Crystal; Symmetry; Functional; Formation energy [eV per atom]
La2AlTe; Cmcm, No. 63; HSE06; -1.15
Ti5MoCo4; P4/mmm, No. 123; MACE-MPA-0 (machine-learned potential); -0.33
RhPt2Si; C2/m, No. 12; PBEsol; -0.58
CaPdGeSi2; I4mm, No. 107; r2SCAN; -0.50